According to r²SCAN+rVV10, the thallium copper selenide TlCu₂Se₂ (I4/mmm) has a width of the transparency window above the lowest plasmon of 0.39 eV, a width of the hyperbolic energy window of 0.19 eV, a CIELAB chroma of 3, a L* value of 63, a colour coordinate a* of -3 and a b* color value (+ yellow, − blue) of 0.00. According to the learned potential PET-MAD, at its own relaxed structure and not DFT's, the calcium zirconium tantalum nitride CaZrTaN₃ (P3m1) has a volume after relaxation with a machine learning potential of 12.16 Å^3/atom, a formation energy from a machine learning potential at its own optimized geometries of -1.582 eV/atom and a MLIP energy above competing phases (MLIP-relaxed structures) of 33 meV/atom. According to HSE06, AlInSiO₄ (P6₃) has a ΔE_f of -2.51 eV/atom. At the r²SCAN, from the optical spectrum level, B2 ScRu (Pm-3m) shows a free-carrier plasma energy of 7.58 eV. At the r2SCAN level, BaSr(TeO3)2 (P1) shows a ΔE_f of -2.05 eV/atom. At the r²SCAN+rVV10 level, Zn₄SbPI₂ (R3m) shows a calculated VBM–CBM gap of 0.00 eV. According to r2SCAN, SnSc₄CN₂ (P3m1) has a calculated density of 4.78 g/cm^3, a signed distance to the hull of all other phases (positive above) of 53 meV/atom, an E_coh of 5.98 eV/atom and a Fermi-level density of states of 0.24 per eV per atom. At the PBEsol level, Sr2TaReO6 (Fm-3m) shows a calculated density of 8.42 g/cm^3 and a Fermi-level density of states of 0.38 per eV per atom.